DFT results

Crystal; Symmetry; Case; Method; Remark; Result
monoclinic HfO₂; P2₁/c, monoclinic; Si(Hf)-S(O); PBE0; "S_O–Si_Hf(+4) has rearranged away from the named sites; a level of S_O–Si_Hf may be missing"; Eb (S(O)⁴⁺ + Si(Hf)⁰ ⇌ (S(O)–Si(Hf))⁴⁺, positive if bound) 3.63 eV
cubic diamond (C); -; Sn(C)-Mg(C); HSE06; -; "Eb (Fermi energy at the valence band edge, positive if bound) 4.88 eV; Eb (Fermi energy at mid-gap, positive if bound) 4.80 eV; Eb (Fermi energy at the conduction band edge, positive if bound) 0.43 eV; Eb (neutral pair from neutral constituents, positive if bound) 5.36 eV"
HfSiO4; I41/amd; vacancy of Hf next to interstitial H; PBE0; -; Eb (V(Hf)²⁻ + Hᵢ⁺ ⇌ (V(Hf)–Hᵢ)⁻, positive if bound) 2.65 eV
alpha-Al₂O₃; R3̄c, rhombohedral; Ga(Al)-Ca(Al); PBE0; "some electrons of Ca_Al–Ga_Al(-3) may be the host's own; some electrons of Ga_Al(-2) may be the host's own"; Eb (Ca(Al)⁻ + Ga(Al)²⁻ ⇌ (Ca(Al)–Ga(Al))³⁻, positive if bound) -0.56 eV
ZnO; -; V(Zn)-Cu(Zn); HSE06; -; "Eb (Fermi energy at the valence band edge, positive if bound) 0.19 eV; Eb (Fermi energy at mid-gap, positive if bound) 0.27 eV; Eb (Fermi energy at the conduction band edge, positive if bound) 0.27 eV; Eb (neutral pair from neutral constituents, positive if bound) 0.35 eV"
monoclinic ZrO₂; P2₁/c, monoclinic; N(O)-Cl(O); PBE0; Cl_O–N_O(+5) may not be converged; Eb (Cl(O)⁺ + N(O)⁴⁺ ⇌ (Cl(O)–N(O))⁵⁺, positive if bound) 0.06 eV
wurtzite AlN; P63mc; interstitial N next to interstitial N; HSE06; -; "Eb (Fermi energy at the valence band edge, positive if bound) 0.68 eV; Eb (Fermi energy at mid-gap, positive if bound) 1.45 eV; Eb (neutral pair from neutral constituents, positive if bound) 1.62 eV"
4H-SiC; -; O(C)-Al(Si); r2SCAN; -; "Eb (Al(Si)⁻ + O(C)²⁺ ⇌ (Al(Si)–O(C))⁺, positive if bound) 1.79 eV; Eb (Al(Si)⁻ + O(C)⁺ ⇌ (Al(Si)–O(C))⁰, positive if bound) 1.31 eV; Eb (Al(Si)⁻ + O(C)⁰ ⇌ (Al(Si)–O(C))⁻, positive if bound) 0.81 eV"
hexagonal La₂O₃; P3̄m1, trigonal; N(O)-Ge(La); r2SCAN; the host may rearrange around Ge_La–N_O(-2); Eb (Ge(La)⁻ + N(O)⁻ ⇌ (Ge(La)–N(O))²⁻, positive if bound) 0.46 eV
BN; F4̄3m, cubic; O(N)-O(N); PBE0; -; "Eb (O(N)⁺ + O(N)⁺ ⇌ (O(N)–O(N))²⁺, positive if bound) -0.75 eV; Eb (O(N)⁻ + O(N)⁺ ⇌ (O(N)–O(N))⁰, positive if bound) 2.05 eV"
zincblende Si₀.₅Ge₀.₅; -; Oᵢ-V(Si), ordered alloy; HSE06; v_Si–O_i(0) can rearrange into a lower defect; "Eb (Fermi energy at the valence band edge, positive if bound) 1.07 eV; Eb (neutral pair from neutral constituents, positive if bound) 1.20 eV"
GaAs; -; V(Ga)-Se(As); r2SCAN; v_Ga can rearrange into a lower defect; "Eb (Se(As)⁺ + V(Ga)⁻ ⇌ (Se(As)–V(Ga))⁰, positive if bound) 0.91 eV; Eb (Se(As)⁺ + V(Ga)²⁻ ⇌ (Se(As)–V(Ga))⁻, positive if bound) 1.16 eV; Eb (Se(As)⁺ + V(Ga)³⁻ ⇌ (Se(As)–V(Ga))²⁻, positive if bound) 1.36 eV"
Si; -; Sn(Si)-Al(Si); r2SCAN; -; Eb (Al(Si)⁻ + Sn(Si)⁰ ⇌ (Al(Si)–Sn(Si))⁻, positive if bound) -0.07 eV
monoclinic Ga₂O₃; -; Mg(Ga)-Al(Ga); r2SCAN; -; "Eb (Al(Ga)⁰ + Mg(Ga)⁰ ⇌ (Al(Ga)–Mg(Ga))⁰, positive if bound) 0.04 eV; Eb (Al(Ga)⁰ + Mg(Ga)⁻ ⇌ (Al(Ga)–Mg(Ga))⁻, positive if bound) 0.02 eV"
alpha-quartz SiO2; P3221; Hf on Si's site next to P on Si's site; PBE0; -; Eb (Hf(Si)⁰ + P(Si)⁺ ⇌ (Hf(Si)–P(Si))⁺, positive if bound) 0.36 eV
HfZrO4; Pc; Al on Hf's site next to La on Hf's site, an ordered alloy; HSE06; -; Eb (Al(Hf)⁻ + La(Hf)⁻ ⇌ (Al(Hf)–La(Hf))²⁻, positive if bound) 0.18 eV
ZnGaInO₄; P2/m, monoclinic; Hᵢ-F(O), ordered alloy; PBE0; -; Eb (F(O)⁺ + Hᵢ⁺ ⇌ (F(O)–Hᵢ)²⁺, positive if bound) -0.09 eV
rhombohedral LaAlO3; R-3c; Hf on Al's site next to a vacancy of Al; PBE0; the host may rearrange around Hf_Al–v_Al(+1); Eb (Hf(Al)⁺ + V(Al)⁰ ⇌ (Hf(Al)–V(Al))⁺, positive if bound) -0.06 eV
GaN; -; Si(Ga)-O(N); HSE06; -; "Eb (Fermi energy at the valence band edge, positive if bound) -0.76 eV; Eb (Fermi energy at mid-gap, positive if bound) -0.76 eV; Eb (Fermi energy at the conduction band edge, positive if bound) -0.68 eV; Eb (neutral pair from neutral constituents, positive if bound) -0.68 eV"
cubic Y₂O₃; Ia3̄, cubic; V(O)-V(O); PBE0; -; "Eb (V(O)²⁺ + V(O)²⁺ ⇌ (V(O)–V(O))⁴⁺, positive if bound) -0.98 eV; Eb (V(O)⁺ + V(O)²⁺ ⇌ (V(O)–V(O))³⁺, positive if bound) -0.41 eV; Eb (V(O)⁺ + V(O)⁺ ⇌ (V(O)–V(O))²⁺, positive if bound) -0.08 eV; Eb (V(O)⁰ + V(O)⁺ ⇌ (V(O)–V(O))⁺, positive if bound) 0.44 eV; Eb (V(O)⁰ + V(O)⁰ ⇌ (V(O)–V(O))⁰, positive if bound) 0.05 eV; Eb (V(O)⁻ + V(O)⁰ ⇌ (V(O)–V(O))⁻, positive if bound) 0.22 eV"
GaP; -; V(P)-V(Ga); HSE06; "the host may rearrange around v_Ga–v_P(-4); v_Ga can rearrange into a lower defect; v_P can rearrange into a lower defect"; Eb (V(Ga)³⁻ + V(P)⁻ ⇌ (V(Ga)–V(P))⁴⁻, positive if bound) 0.50 eV
InP; -; S(P)-P(In); HSE06; -; "Eb (Fermi energy at the valence band edge, positive if bound) -1.06 eV; Eb (Fermi energy at mid-gap, positive if bound) 0.30 eV; Eb (Fermi energy at the conduction band edge, positive if bound) 1.02 eV; Eb (neutral pair from neutral constituents, positive if bound) 1.02 eV"
bixbyite In₂O₃; -; Zr(In)-Sn(In); HSE06; -; Eb (Sn(In)⁺ + Zr(In)⁺ ⇌ (Sn(In)–Zr(In))²⁺, positive if bound) -0.32 eV
anatase (TiO₂); -; F(O)-F(O); r2SCAN; -; Eb (F(O)⁺ + F(O)⁺ ⇌ (F(O)–F(O))²⁺, positive if bound) -0.06 eV
rutile SnO₂; P4₂/mnm, tetragonal; Hᵢ-Zn(Sn); HSE06; -; "Eb (Zn(Sn)⁻ + Hᵢ⁺ ⇌ (Zn(Sn)–Hᵢ)⁰, positive if bound) 1.12 eV; Eb (Zn(Sn)²⁻ + Hᵢ⁺ ⇌ (Zn(Sn)–Hᵢ)⁻, positive if bound) 1.36 eV"